At the r2SCAN meta-GGA level, α-Ca (crystal structure from r2SCAN) shows a Fermi velocity averaged over the Fermi surface of 5.63 ×10⁵ m/s. At the transition-state theory on optB88-vdW//r2SCAN+rVV10 level, the reaction [I]* + HfCl4 → Cl* + [I]HfCl3 at a full inhibitor layer of iodoethane (bound by EtI → C2H4* + I* + ½ H2; 2.5 per nm²) on bare Ru(0001) (1.57 nm² cell, gas at 10 Pa) (remark: not checked against measurements; no saddle was found; the products lie above the transition state; with estimated vibrations) shows a log10 of the fraction of impinging molecules that react at 250 °C of -10.9.